Computed values

## NiAl(110) with 6.5 Cl per nm² on its terrace, etch step *AlCl + *Cl → AlCl2(g) (the Al is an adatom, and takes Cl from the terrace), 0.92 nm² cell
r2SCAN+rVV10 results
Al-Cl distance at the transition state (a bond that the reaction forms): 2.71 Å
Al-Cl distance at the transition state (a bond that the reaction breaks, shorter of two): 2.41 Å
Al-Cl distance at the transition state (a bond that the reaction breaks, longer of two): 2.92 Å
Ni-Cl distance at the transition state (a bond that the reaction breaks): 2.69 Å
lower bound on the transition state's imaginary frequency: 105 cm-1